| Crystal | Symmetry | System | Method | Remark | Result |
|---|---|---|---|---|---|
| InYAl$_{2}$N$_{4}$ | P3m1 | -3% biaxial strain parallel to (0001) | PBEsol | - | V/N 12.9 Å³/atom |
| Sn$_{4}$TeS$_{7}$ | P3m1 | -1.5% biaxial strain parallel to (0001) | rVV10 | - | average electron effective mass 0.43 mₑ |
| YPd$_{2}$Sb | P6$_{3}$/mmc | - | PET-OMat-S (machine-learned potential) | - | lowest optical-branch frequency at the BZ center (negative for an imaginary mode) 61.69 cm^-1 |
| MnIr$_{2}$Si | Fm-3m | - | SevenNet-0 (machine-learned potential) | - | ΔE$_{f}$ -0.47 eV/atom |
| CsRbAg6Te4 | C2/m | +1.6% uniaxial strain along [001] | r2SCAN | - | average electron effective mass 0.71 mₑ |
| TlFeMo$_{2}$O$_{8}$ | P-3m1 | - | PBE+U | - | maximum local spin moment 4.350 μB |
| Ba2La2O5 | P21/c | - | GW (G₀W₀@PBEsol) | doubtful: the step to a band edge, which was taken from another method's bands, may not hold here | computed bandgap 5.48 eV |
| SnHg$_{3}$Se$_{4}$ | I-42m | - | r2SCAN | doubtful: the gap is so narrow that the bands may be inverted | average electron effective mass 0.24 mₑ |
| HfNb2N | P4/nmm | - | HSE12s+SOC | doubtful: the average over energy may be far from the value at the Fermi level itself, and can even change the other way | electronic DOS in a window of about ±0.2 eV centered on the Fermi energy 0.616 states/eV per atom |
| MnCu$_{5}$As | P4/mmm | pressure: 10 GPa | SCAN+rVV10 | - | net magnetization 0.63 μB per atom |
| CaY$_{3}$Al$_{8}$ | R3m | -3% biaxial strain in (0001), no Poisson relaxation | MACE-MPA-0 (machine-learned potential) | - | strain energy per atom 22.10 meV per atom; direction-averaged in-plane stress σ$_{ip}$ (positive for tension) -6.336 GPa |
| Sc$_{5}$Ir$_{4}$Ga | P4/mmm | - | r2SCAN | - | computed bandgap 0.00 eV |